orthorhombic Zr2Zn3Ga in Pmm2
functional: BLYP
density of states within about 0.2 eV of the Fermi level: 0.566 states/eV per atom

cubic Nb6PtSn in Pm-3
functional: GGA-PBEsol
density of states within about 0.2 eV of the Fermi level: 1.444 states/eV per atom
shear modulus (Hill average): 68.11 GPa
Young's modulus (Hill average): 183.2 GPa
elastic constant C11: 340.2 GPa
elastic constant C12: 124.4 GPa
elastic constant C44: 49.63 GPa

tetragonal ZnZr2Ti in P4/mmm
functional: OFR2
density of states within about 0.2 eV of the Fermi level: 1.162 states/eV per atom
mean Fermi velocity: 2.569 10⁵ m/s

monoclinic Sc3Se2Te2 in C2/m
functional: r²SCAN
density of states within about 0.2 eV of the Fermi level: 0.412 states/eV per atom

cubic FeNbF6 in Fm-3m
functional: PBEsol+SOC
density of states within about 0.2 eV of the Fermi level: 0.602 states/eV per atom
largest spin moment on one atom: 3.614 μB
largest orbital moment on one atom, in size: 0.099 μB

rhombohedral Ti3Mo3IrCu in R3
functional: HSE12
density of states within about 0.2 eV of the Fermi level: 0.485 states/eV per atom

hexagonal Nb2W3C2N3 in P-6m2
functional: GGA-PBEsol
density of states within about 0.2 eV of the Fermi level: 0.265 states/eV per atom
shear modulus (Hill average): 219.2 GPa
Young's modulus (Hill average): 548.3 GPa
elastic constant C11: 643.3 GPa
elastic constant C12: 233.2 GPa
elastic constant C13: 186.6 GPa

trigonal MgLaNi2Sb2 in P-3m1, in the unit cell of MgLaNi2As2
functional: GGA-PBEsol
density of states within about 0.2 eV of the Fermi level: 0.465 states/eV per atom

HfAl2Mn3 in P4/mmm, +3.6% shear strain between [100] and [001]
functional: GGA-PBEsol
density of states within about 0.2 eV of the Fermi level: 0.867 states/eV per atom
spin polarisation near the Fermi level: -71.21 %
largest spin moment on one atom: 2.001 μB
energy relative to the unstrained cell: 4.955 meV/atom
shear stress: 3.206 GPa

YCuP2 in I-4m2
functional: r²SCAN+rVV10
density of states within about 0.2 eV of the Fermi level: 0.212 states/eV per atom
mean Fermi velocity: 5.084 10⁵ m/s

tetragonal Cu4AgAl5 in P4/mmm
functional: LDA (VWN)
density of states within about 0.2 eV of the Fermi level: 0.328 states/eV per atom

Cu2Sb-type MnAlGe, biaxially strained by +2% in the (110) plane, cell otherwise fixed
functional: r²SCAN
density of states within about 0.2 eV of the Fermi level: 0.384 states/eV per atom
spin polarisation near the Fermi level: 37.53 %
largest spin moment on one atom: 2.783 μB
energy relative to the unstrained cell: 10.23 meV/atom
mean in-plane stress, positive in tension: 5.003 GPa
measured: unstrained MnAlGe (Cu2Sb type, P4/nmm): ordered moment = 1.7 μB (for Mn, M(I) site)